Computed values

PBE0-D3(BJ) gives the gas-phase reaction P(NMe2)3 + NH3 → P(NH2)(NMe2)2 + HNMe2 (remark: not checked against measurements; the barrier from the reactants' complex may be much higher) a single-step enthalpy barrier at 298 K from separated reactants of 177.3 kJ mol⁻¹ and an entropy of activation at 298 K and 1 bar (elementary step, from separated reactants) of -168 J/(mol K).
rev-vdW-DF2//r2SCAN+rVV10 predicts that the reaction Ge2H6(g) + H* → GeH3* + GeH4(g) (exchange with a surface group; the molecule's Ge atom gives one of its own H atoms to the leaving group, and takes the surface's) at a surface Si atom at a step's edge on H-terminated Si(001)-(2×1) with nonrebonded SB steps (slab model with a 4.73 nm² lateral cell) (remark: not checked against measurements) has an E_ads of the unreacted molecule (negative = bound) of -0.33 eV, a reaction energy with both reactants and products at infinite separation of 0.01 eV, a reaction energy to the adsorbed product state, referenced to the separated reactants, before desorption of -0.20 eV and an energy required to desorb the gaseous product of 0.21 eV.
transition-state theory on optB88-vdW//r2SCAN+rVV10 gives the reaction PhSH → SH* + C6H5* (PhSH = benzenethiol) on clean (111) facet of Cu (0.88 nm² supercell, gas pressure 10 Pa) (remark: r2SCAN+rVV10 missed its lab check on sticking probabilities; with estimated vibrations) a log10(k/s⁻¹) from the adsorbed state at 250 °C of 2.0.
r2SCAN meta-GGA gives a Zn atom (neighbours O at 1.93, 1.96 and 2.00 Å; H at 1.72 Å; nearest metal Zn at 2.65 Å; 1.72 Å from the defect) at interstitial H (charge -1; as H on metal; nearest metals Zn at 1.7 Å, Zn at 1.9 Å, Zn at 2.3 Å, Zn at 2.6 Å and Zn at 3.1 Å) in amorphous indium zinc oxide with an atomic In:Zn ratio of 1:5 (remark: not checked against measurements; a learned potential made the glass; usually not the lowest form at this charge; without the cell's charged background, about 0.2 eV higher per unit of positive charge; with the core hole its sign may differ) an initial-state chemical shift of the Zn 1s binding energy from its mean in the defect-free film of 0.61 eV and an initial-state contribution to the Zn 1s binding energy shift, referenced to the same atom with no defect present of 0.33 eV.
RPBE ΔSCF on r2SCAN+rVV10 geometries gives a surface Si atom (bonded to 4 Ni and Si, and to Cl of the adsorbate; 0.1 Å above the adsorbate-free surface's top heavy atom; one of 3 alike) beside reacted MoCl5 (split into Cl4Mo (on Ni and Si) and Cl (on Si)) on clean NiSi(010) surface (indexed in Pnma with b as the shortest axis) (0.89 nm⁻² coverage) (remark: its lab check passed, but had no case like this; the thin slab distorts; the surface is metastable, as it has a lower form; other products may be lower) a BE(Si 2p3/2) relative to the Fermi edge with single-line experimental calibration of 99.86 eV and a Si 2p3/2 relative binding energy (substrate line set to zero) of 0.18 eV.
r2SCAN+rVV10 predicts that a free-standing (001) film of 6 cation layers cut from θ (C2/m) Al2O3 (indexed on a 11.8 × 2.9 × 5.6 Å cell, at -2% biaxial strain, bare) (remark: this method missed its lab check) has a relative change in interlayer spacing from the bulk value for cation layers 1 and 2 (layer 1 at the surface, mean of the two faces) of 2.9 %, a relative change in interlayer spacing from the bulk value for cation layers 2 and 3 (layer 1 at the surface, mean of the two faces) of -0.1 % and a relative change in interlayer spacing from the bulk value for cation layers 3 and 4 (layer 1 at the surface, mean of the two faces) of 0.0 %.
DFT (PBEsol) predicts that the band of the bend of SiH bonded to Ge and two Si (2 modes per cell) at the reacting site after the step Si2H6(g) → Si2H5* + H* (at the two atoms of one dimer (bare Si and bare Si)) on clean Si0.75Ge0.25(001)-2×1 (computational cell 2.4 nm² in area) (remark: not checked against measurements; the product may have lower forms; rough, from few k-points) has an absolute IR intensity A per cell (E ∥ surface, both directions summed) of 580 km/mol.
ωB97M-V//ωB97X-D3(BJ) predicts that the gas-phase ion-pair formation e⁻ + RhH(chd) → Rh(chd)⁺ + H⁻ + e⁻ (chd: 1,3-cyclohexadiene) (remark: not checked against measurements) has a 0 K thermochemical threshold energy of 8.00 eV.
HSE06 hybrid DFT predicts that interstitial O in a stack of amorphous HfO2 and amorphous SiO2 between TiN(001) electrodes with 1.7 more O per nm² (2.0 Å from the electrode's outer plane at interface 1 (with the amorphous HfO2), 8.6×10¹³ per cm²) (remark: one site in one model; the defect moves or rebonds away from this site; includes a wider rearrangement of the stack; only its sign was checked against measurements) has a shift in electron barrier height (positive if the EWF increases) of 0.40 eV.
r2SCAN meta-GGA predicts that tungsten at the coincidence-site-lattice interface between ruthenium (0001) and titanium (0001) (1 solute per 1.01 nm², 16:13 surface unit cell match, twist angle 13.9°, Ti strain 2.2% and 2.2%) (remark: this method missed its lab check; an idealized interface, with no sites tried inside the Ti; the conductor would break within itself first) has a solute-induced change in the work of separation per solute atom in the Rice-Wang model, solute on the Ti side after fracture (negative = embrittling) of 3.03 eV and a change in ideal work of separation per area, solute remaining on the Ti surface of 0.48 J/m^2.
r2SCAN+rVV10 predicts that an adatom of Au on the Se face of free-standing Janus 2H-MoSSe monolayer (remark: not checked against measurements) has a binding energy of the free neutral atom to the sheet (positive if bound) of 1.00 eV.
scalar-relativistic Hartree-Fock gives an isolated neutral Ru–Xe atom pair (lowest state found, impact parameter b = 0, vs. Ecm) (remark: not checked against measurements) an internuclear separation at closest approach for E = 1 eV of 2.633 Å, an internuclear separation at closest approach for E = 3 eV of 2.259 Å, an internuclear separation at closest approach for E = 10 eV of 1.877 Å, an internuclear separation at closest approach for E = 30 eV of 1.566 Å, an internuclear separation at closest approach for E = 100 eV of 1.255 Å and an internuclear separation at closest approach for E = 300 eV of 0.986 Å.
DFT (PBEsol) predicts that YPd2Si2 [I4/mmm] (remark: not checked against measurements) has a Sharvin conductance per unit area through the (001) plane of 0.841 ×10¹⁵ S/m², a Sharvin conductance per unit area through the (100) plane of 0.580 ×10¹⁵ S/m², a Sharvin conductance per unit area through the (110) plane of 0.561 ×10¹⁵ S/m², a Sharvin conductance per unit area through the (101) plane of 0.643 ×10¹⁵ S/m², a Sharvin conductance per unit area through the (111) plane of 0.590 ×10¹⁵ S/m² and a mean ballistic G/A, averaged over all planes of 0.685 ×10¹⁵ S/m².
scalar-relativistic r2SCAN gives a single gas-phase pair of neutral Tl atoms (state: lowest found, energy reference: free atoms) (remark: not checked against measurements) an E_int at R = 1 Å of 416.3 eV and an E_int at R = 1.1 Å of 269.0 eV.
transition-state theory on PBE0-D3(BJ) on r2SCAN+rVV10 geometries gives one triplet O2 molecule in Si₄₀O₄₀N₁₈C₁₀H₁₄ model of amorphous SiOCN with 11 at.% hydrogen (remark: not checked against measurements; the glass is a bond-switching model; the search can miss sites where the gas takes an electron or reacts; uncertain by an order of magnitude or more; a real film may be far more permeable; in some cells the barrier is only a lower bound for its path) a decadic logarithm of the gas permeability coefficient in mol/(m s Pa), low-concentration limit, 25 °C, median of 5 model cells of -26.0, a decadic logarithm of the gas permeability coefficient in mol/(m s Pa), low-concentration limit, 200 °C, median of 5 model cells of -21.8 and a decadic logarithm of the gas permeability coefficient in mol/(m s Pa), low-concentration limit, 400 °C, median of 5 model cells of -19.7.
PBE0-D3(BJ)//ωB97X-D3(BJ) predicts that the gas-phase dissociation Ge(NCO)4 → Ge(NCO)3 + NCO (remark: not checked against measurements) has a BDE at 0 K of 4.01 eV.